Computed values

DFT (PBEsol) predicts that CdLi4N2 in R-3m, rhombohedral has a lowest optical phonon at the zone centre (negative if imaginary) of 156.9 cm⁻¹, a mean electronic relative permittivity of 6.771 and a long-wavelength refractive index (mean over directions) of 2.602.

PET-OMAD-S (machine-learned potential) gives AlHgScZn in F-43m, cubic a lowest optical phonon at the zone centre (negative if imaginary) of 112.6 cm⁻¹.

DFT-LDA gives Te4Ti in P4/mcc, tetragonal a formation energy of -0.44 eV/atom.

WC predicts that LuSc3S4F4 in I4mm has a computed band gap of 0.75 eV.

DFT (PBEsol) predicts that AuRh3 in P-6m2, hexagonal has a resistivity from phonons at 300 K (in the basal plane) of 18.14 μΩ cm, a resistivity from phonons at 300 K (along c) of 22.06 μΩ cm, an electron-phonon coupling constant λ of 0.544 and an electrons' mean free path at 300 K of 3.160 nm.

HSE06 hybrid DFT gives silver zinc iodide in I-4, tetragonal a computed band gap of 3.16 eV.

DFT (PBEsol) gives Ga2SrYZn2 in P-3m1, trigonal a resistivity times mean free path, ρλ (in the basal plane) of 17.39 10⁻¹⁶ Ω m², a resistivity times mean free path, ρλ (along c) of 25.54 10⁻¹⁶ Ω m², a Poisson's ratio (Hill average) of 0.205, a longitudinal speed of sound in a polycrystal of 4.457 km/s, a transverse speed of sound in a polycrystal of 2.715 km/s and an elastic Debye temperature of 320.2 K.

HSE06 hybrid DFT predicts that In2N4ScY in P4mm, tetragonal (uniaxial strain ∥ [001]: -2%) has a computed smallest direct gap of 1.756 eV.

DFT (PBEsol) predicts that BiGaS3 in P2_1/m, monoclinic has a bulk modulus of 22 GPa.

PET-OMat-S (machine-learned potential) gives BiNaSe2 in R-3m, rhombohedral a volume of 27.6 Å³/atom.

r2SCAN meta-GGA gives Ti2CoH2 in I4/mmm a volume of 9.6 Å³/atom.

N12 predicts that Be2Hg2Se3Te in R3m, rhombohedral has an elastic constant C44 of 14.26 GPa, a Poisson's ratio (Hill average) of 0.348, a longitudinal speed of sound in a polycrystal of 3.299 km/s, a transverse speed of sound in a polycrystal of 1.593 km/s and an elastic Debye temperature of 184.4 K.